Simulation summary

Crystal  Symmetry  System  Theory  Result
HfS2  -  sheet, uniaxially strained by +2% along a shortest lattice vector, transverse dimensions unchanged  GGA-PBE  strain energy per atom 3.702 meV atom⁻¹; 2D uniaxial stress σ (positive in tension) 1.514 N/m
anatase TiO2  -  +3% biaxial (001) strain at constant perpendicular cell length  Buckingham (force field)  strain energy per atom 29.72 meV atom⁻¹; avg. in-plane stress (+ = tension) 12.73 GPa
Li2ZnOSe  P4/mmm  +2.4% uniaxial strain along [100], other dimensions held  GGA-PBE  strain energy per atom 2.430 meV atom⁻¹; tension-positive uniaxial stress 2.665 GPa
In4PAs3  R3m  +1.2% uniaxial strain along [11-20]  GGA-PBEsol  strain energy per atom 0.876 meV atom⁻¹; tension-positive uniaxial stress 0.874 GPa
rosiaite-type PbSb2O6  -  +1.5% biaxial (11-20) strain at constant perpendicular cell length  PET-MAD-S 1.6 (machine-learned potential)  strain energy per atom 4.680 meV atom⁻¹; avg. in-plane stress (+ = tension) 3.235 GPa
beta-Si3N4  P63/m  (0001) plane strained biaxially by -1%  PET-OMat-S+D3(BJ) (machine-learned potential)  strain energy per atom 3.563 meV atom⁻¹; avg. in-plane stress (+ = tension) -5.518 GPa
hexagonal LiCl  P63mc  (0001) plane strained biaxially by -0.8%  SCAN  strain energy per atom 0.390 meV atom⁻¹; avg. in-plane stress (+ = tension) -0.347 GPa
trigonal Ga2AlN2P  P3m1  (0001) plane strained biaxially by +1.5%  PET-MAD-S 1.6 (machine-learned potential)  strain energy per atom 4.925 meV atom⁻¹; avg. in-plane stress (+ = tension) 3.755 GPa
zinc-blende GaP  -  (001) plane strained biaxially by +0.8%  GFN1-xTB (tight binding)  strain energy per atom 0.925 meV atom⁻¹; avg. in-plane stress (+ = tension) 0.821 GPa
B2 CoAl  -  (001) plane strained biaxially by -1%  EAM (force field)  strain energy per atom 0.175 meV atom⁻¹; avg. in-plane stress (+ = tension) -0.006 GPa
monoclinic ordered Al0.5Ga0.5VSe4  C2  (001) plane strained biaxially by +0.75%  CHGNet 0.3.0 (machine-learned potential)  strain energy per atom 0.156 meV atom⁻¹; avg. in-plane stress (+ = tension) 0.113 GPa
AgPd2AuIn2  P3m1  +0.8% biaxial strain in the (11-20) plane  PET-OMAD-S (machine-learned potential)  strain energy per atom 1.194 meV atom⁻¹; avg. in-plane stress (+ = tension) 1.371 GPa